First-principles data

Calculations on BaO₂ (space group Cmcm) with sX-LDA yield a calculated smallest direct gap of 4.119 eV. Calculations on CsAgSnCl₆ (space group P312) (under +6.75% shear between [112̄0] and [11̄00]) with AM05 yield a calculated smallest direct gap of 1.878 eV. Calculations on Ga₂AlPAs₂ (space group P3m1) with HSE06 yield a calculated smallest direct gap of 2.015 eV. With HISS, we obtain for post-perovskite MgSiO₃ (under +3.38% shear between [010] and [100]) a calculated smallest direct gap of 8.622 eV, a total energy per atom referenced to zero strain of 2.377 meV atom⁻¹ and a τ_shear of 2.808 GPa. In the lab, unstrained MgSiO3 (enstatite, Pbca) shows a band gap of 8.8 eV (300 K, normal-incidence specular reflectance). With DD-r2SCANH, we obtain for 10H-ZnS (space group P63mc) (-0.75% biaxial strain in the (11-20) plane) a calculated smallest direct gap of 3.993 eV. Experiment gives unstrained ZnS (sphalerite, F-43m) a band gap of 3.6 eV (at Γ). Calculations on Mg₃Hg₃Se₂S₄ (space group Cm) with HSE06 yield a calculated smallest direct gap of 1.841 eV. Calculations on AuSeO₃ (space group P1̄) with vdW-DF-cx yield a calculated smallest direct gap of 0.468 eV. With HISS, we obtain for Zn₃TeN₄ (space group I4̄2m) a calculated smallest direct gap of 2.647 eV, a harmonic mean of the directional hole effective masses of 0.465 m_0, a shear modulus (VRH average) of 80.99 GPa, a VRH-averaged elastic modulus E of 208.4 GPa, a C11 of 223.3 GPa and a C12 of 132.2 GPa.